## O vacancy near the amorphous HfO2/amorphous InGaZn4O7 interface, at a depth of 0.9 Å in amorphous InGaZn4O7 from interface 2
HISS results
remark: one site in one model; a nearby site is lower; a lower state of another sort isn't counted; a lower structure may be missing; the same calculation in HSE06 missed its lab check
transition level above valence band of amorphous InGaZn4O7 (+2/+1): 2.06 eV

## an O vacancy near the interface of amorphous Al2O3 on amorphous InGaZn4O7, 5.2 Å into the amorphous Al2O3 from interface 1
DFT-r2SCAN results
remark: one site in one model; one charge is only metastable; a nearby site is lower; a lower state of another sort isn't counted; includes a wider rearrangement of the stack; a lower structure may be missing; the same calculation in HSE06 missed its lab check
transition level above valence band of amorphous InGaZn4O7 (+2/0): 3.00 eV